First-principles data

Crystal & Symmetry & Method & Near-Fermi-level density of states (DOS, window half-width ≈ 0.2 eV) [states/eV per atom] \\
\hline
NbZrInAl & P4mm & r²SCAN+SOC & 0.472 \\